Calculated properties

| Crystal | Space group | System | Theory | Remark | Result |
|---|---|---|---|---|---|
| diamond cubic silicon | - | Pd–H defect pair (Pd_Si–H_i), charge 0, spin 1/2, about C1 symmetry, nucleus: Si with 4 Si at 2.34 to 2.36 Å, 5.97 Å from the atom with the most spin | HSE06 | - | net spin on the atom (in its Voronoi cell) 0.034 electrons; net s spin on the atom (in its PAW sphere) 0.003 electrons; net p spin on the atom (in its PAW sphere) 0.012 electrons; net d spin on the atom (in its PAW sphere) 0.001 electrons |
| amorphous HfO2 with 6.7 F per nm² | - | reaction Hf(HCOO)2* + 2 F* → Hf vacancy + HfF2(HCOO)2(g) at a top Hf atom (originally bonded to 5 F and 1 O), 1.19 nm² cell | RPBE//r²SCAN+rVV10 | not checked against measurements; one patch of a glass that a learned potential made; the surface is metastable, as it has a lower form | desorption energy of the etch product 2.07 eV |
| the reaction Mo(C6H6)2* → Mo(cyclo[CCHCHCHCHCH])(C6H6)* + H* on Mo(110) precovered with 11.4 O per nm² | - | 1.75 nm² cell | rev-vdW-DF2 | this method missed its lab check on clean surfaces' barriers; the layer rearranges into a higher form than its reference, and a lower one may exist; the layer has a lower arrangement that the search missed; the barrier may be too high, as the path starts above the reactants' lowest state | reverse activation barrier from the separately adsorbed products 2.69 eV |
| a-InGaZnO4 (cooling rate 270 K/ps) | - | O atom (bonded to 3 In and 1 Zn at 2.06 to 2.30 Å) (the higher in coupling of 2 such), quenched structure 4, no defects | r²SCAN with semicore states | such values missed their lab check; a learned potential made the glass | quadrupole coupling C_Q of ¹⁷O 1.90 MHz |
| a-TiO2 (4.1 OH/nm²) | - | reaction Hf(NMe2)4 → Hf(NMe2)3* + NMe2* (Hf(NMe2)4 = tetrakis(dimethylamido)hafnium), in-plane cell area 1.46 nm² | r²SCAN+rVV10 | one patch of a glass that a learned potential made | Hf-O distance at the transition state (a bond that the reaction forms) 2.06 Å; N-Ti distance at the transition state (a bond that the reaction forms) 1.98 Å; Hf-N distance at the transition state (a bond that the reaction breaks) 3.12 Å; lower bound on the transition state's imaginary frequency 44 cm-1 |
| W5Si3 (pentatungsten trisilicide) | I4/mcm, No. 140 | native W interstitial | PBEsol | not checked against measurements; its lowest form is W on Si's site plus Si interstitial | effective formation energy (stoichiometric crystal at 300 °C) 5.12 eV; binding energy (positive if they attract) (W on Si's site and Si interstitial) 0.68 eV |
| free-standing Hf0.5Zr0.5O2 slab (parent phase: polar orthorhombic Pca21, orientation: (111), cation layers: 5) | - | P ∥ c, alternating Hf/Zr planes, 1 H2O(ads)/45 Å² on each face | r²SCAN+rVV10 | not checked against measurements | polar displacement in the film's middle as a share of the bulk's (along the bulk's direction) 74 %; polar displacement of the cations relative to the anions in the film's middle (in-plane magnitude) 0.214 Å; polar displacement of the cations relative to the anions in the film's middle (toward the positive face) 0.063 Å |
| surface reaction WI(ads) → W(ads) + I(ads) on Si-terminated t-WSi2(112), t = tetragonal | - | - | r²SCAN+rVV10//rev-vdW-DF2 | the same calculation in rev-vdW-DF2 missed its lab check | activation barrier from the adsorbed reactant 1.74 eV |